Calculated properties

Formula	Case	Theory	Remark	Result
gaseous Ge(OEt)3	name: triethoxogermanium	B2GP-PLYP-D3(BJ)//ωB97X-D3(BJ)	not checked against measurements	first vertical ionization energy 7.91 eV; AIE 6.64 eV; VEA 1.52 eV; EA (adiabatic) 2.55 eV; VDE of the anion 3.39 eV
gaseous AlCl(NH3)	name: amminechloroaluminium	ωB97M-V//ωB97X-D3(BJ)	not checked against measurements	first vertical ionization energy 7.76 eV; AIE 7.34 eV
gaseous ZnCl2	name: zinc dichloride	B2GP-PLYP-D3(BJ)//ωB97X-D3(BJ)	-	first vertical ionization energy 11.59 eV
gaseous OsS3	name: osmium trisulfide	PBE0-D3(BJ)//ωB97X-D3(BJ)	not checked against measurements	first vertical ionization energy 9.55 eV; AIE 9.30 eV; VEA 2.57 eV; EA (adiabatic) 2.72 eV; VDE of the anion 2.80 eV
gaseous TaF5	name: tantalum pentafluoride	B2GP-PLYP-D3(BJ)//ωB97X-D3(BJ)	not checked against measurements	first vertical ionization energy 15.41 eV; AIE 13.38 eV; VEA 0.27 eV; EA (adiabatic) 1.10 eV; VDE of the anion 2.46 eV
gaseous SnH2(NHMe2)	name: (dimethylamine)dihydridotin	B2GP-PLYP-D3(BJ)//ωB97X-D3(BJ)	not checked against measurements	first vertical ionization energy 7.58 eV; AIE 7.06 eV; adiabatic electron affinity (anion is a weakly bound complex of fragments) 0.33 eV; vertical detachment energy (VDE) of the anion as a loosely bound fragment complex 1.37 eV
gaseous AlMe3(NH3)	name: amminetrimethylaluminium	ωB97M-V//ωB97X-D3(BJ)	not checked against measurements	first vertical ionization energy 8.97 eV; AIE 8.00 eV
gaseous In(NMe2)2	name: bis(dimethylamido)indium	r2SCAN-D4//ωB97X-D3(BJ)	not checked against measurements	first vertical ionization energy 6.75 eV; VEA 1.40 eV; EA (adiabatic) 1.89 eV; VDE of the anion 1.91 eV
gaseous i-C3F7OCH3	name: heptafluoroisopropyl methyl ether	PBE0-D3(BJ)//ωB97X-D3(BJ)	-	first vertical ionization energy 11.55 eV; AIE 10.58 eV
gaseous nBu	name: butyl radical	B2GP-PLYP-D3(BJ)//ωB97X-D3(BJ)	not checked against measurements	first vertical ionization energy 8.26 eV; adiabatic IP (cation undergoes rearrangement) 7.04 eV
gaseous ZnH(OEt)	name: ethoxohydridozinc	ωB97M-V//ωB97X-D3(BJ)	not checked against measurements	first vertical ionization energy 9.50 eV; AIE 9.10 eV
gaseous AsF4	name: arsenic tetrafluoride	PBE0-D3(BJ)//ωB97X-D3(BJ)	not checked against measurements	first vertical ionization energy 11.69 eV; AIE 9.56 eV; VEA 3.10 eV; EA (adiabatic) 4.26 eV; VDE of the anion 5.13 eV
gaseous Ni(CO)(PMe3)	name: carbonyl(trimethylphosphine)nickel	B2GP-PLYP-D3(BJ)//ωB97X-D3(BJ)	not checked against measurements; the double hybrid and the other functionals disagree	first vertical ionization energy 7.77 eV; AIE 7.60 eV
gaseous Te(vinyl)Cl	name: chloro(vinyl)tellurium	r2SCAN-D4//ωB97X-D3(BJ)	not checked against measurements	first vertical ionization energy 8.07 eV; AIE 8.05 eV; VEA 0.69 eV; EA (adiabatic) 1.76 eV; VDE of the anion 2.64 eV
gaseous TiBr2	name: titanium dibromide	PBE0-D3(BJ)//ωB97X-D3(BJ)	-	first vertical ionization energy 8.28 eV
gaseous ZnH(SiH3)	name: hydrido(silyl)zinc	ωB97M-V//ωB97X-D3(BJ)	not checked against measurements	first vertical ionization energy 9.64 eV; AIE 9.08 eV; EA (adiabatic) 0.04 eV; VDE of the anion 0.67 eV
gaseous Ta(OH)	name: hydroxotantalum	ωB97M-V//ωB97X-D3(BJ)	not checked against measurements	first vertical ionization energy 6.98 eV; VEA 0.27 eV; EA (adiabatic) 0.44 eV; VDE of the anion 0.41 eV
gaseous AlCl(SH)	name: chloro(sulfanyl)aluminium	CCSD(T)//ωB97X-D3(BJ)	not checked against measurements	first vertical ionization energy 8.34 eV; AIE 7.48 eV; VEA 1.71 eV; EA (adiabatic) 2.17 eV; VDE of the anion 2.59 eV
gaseous Ta(SiH3)Cl4	name: tetrachloro(silyl)tantalum	B2GP-PLYP-D3(BJ)//ωB97X-D3(BJ)	not checked against measurements	first vertical ionization energy 9.48 eV; adiabatic IP (cation undergoes rearrangement) 8.08 eV; VEA 1.82 eV; EA (adiabatic) 2.27 eV; VDE of the anion 2.68 eV
gaseous PH2(OtBu)	name: (tert-butoxy)phosphine	ωB97M-V//ωB97X-D3(BJ)	not checked against measurements	first vertical ionization energy 9.48 eV; AIE 8.40 eV
gaseous SnCl2(NEtMe)	name: dichloro(ethylmethylamido)tin	ωB97M-V//ωB97X-D3(BJ)	not checked against measurements	first vertical ionization energy 8.83 eV; VEA 2.50 eV; EA (adiabatic) 3.09 eV; VDE of the anion 3.72 eV
gaseous BMe(OiPr)	name: isopropoxo(methyl)boron	B2GP-PLYP-D3(BJ)//ωB97X-D3(BJ)	not checked against measurements	first vertical ionization energy 7.12 eV; AIE 5.37 eV; EA (adiabatic) 0.06 eV; VDE of the anion 0.34 eV
gaseous Sc(MeCp)	name: (methylcyclopentadienyl)scandium	PBE0-D3(BJ)//ωB97X-D3(BJ)	not checked against measurements	first vertical ionization energy 5.42 eV; AIE 5.36 eV; VEA 0.48 eV; EA (adiabatic) 0.54 eV; VDE of the anion 0.56 eV
gaseous C3H8	name: propane	PBE0-D3(BJ)//ωB97X-D3(BJ)	-	first vertical ionization energy 11.50 eV; AIE 10.55 eV
gaseous GeMe3Br	name: bromotrimethylgermane	CCSD(T)//ωB97X-D3(BJ)	not checked against measurements	first vertical ionization energy 9.89 eV; AIE 9.56 eV
gaseous SiF3(SMe)	name: trifluoro(methanethiolato)silane	B2GP-PLYP-D3(BJ)//ωB97X-D3(BJ)	not checked against measurements	first vertical ionization energy 10.21 eV; AIE 9.73 eV; adiabatic electron affinity (anion is a weakly bound complex of fragments) 0.73 eV; vertical detachment energy (VDE) of the anion as a loosely bound fragment complex 4.31 eV
gaseous BF2Br	name: bromodifluoroborane	ωB97M-V//ωB97X-D3(BJ)	-	first vertical ionization energy 11.68 eV; AIE 11.34 eV
gaseous ZnCl2(OMe2)	name: dichloro(dimethyl ether)zinc	PBE0-D3(BJ)//ωB97X-D3(BJ)	not checked against measurements	first vertical ionization energy 10.31 eV; AIE 9.91 eV; adiabatic electron affinity (anion is a weakly bound complex of fragments) 0.71 eV; vertical detachment energy (VDE) of the anion as a loosely bound fragment complex 2.61 eV
gaseous AlMe2(OH)	name: hydroxodimethylaluminium	CCSD(T)//ωB97X-D3(BJ)	not checked against measurements	first vertical ionization energy 10.10 eV; AIE 9.25 eV
gaseous Ru(CO)2(PMe3)	name: dicarbonyl(trimethylphosphine)ruthenium	PBE0-D3(BJ)//ωB97X-D3(BJ)	not checked against measurements	first vertical ionization energy 6.39 eV; AIE 6.22 eV; VEA 0.74 eV; EA (adiabatic) 1.07 eV; VDE of the anion 1.32 eV
gaseous SnCl2I2	name: dichlorodiiodotin	B2GP-PLYP-D3(BJ)//ωB97X-D3(BJ)	not checked against measurements	first vertical ionization energy 9.98 eV; AIE 9.59 eV; EA (adiabatic) 2.71 eV
gaseous SbMe	name: methylantimony	PBE0-D3(BJ)//ωB97X-D3(BJ)	not checked against measurements	first vertical ionization energy 8.04 eV; AIE 7.97 eV; VEA 0.89 eV; EA (adiabatic) 0.96 eV; VDE of the anion 0.94 eV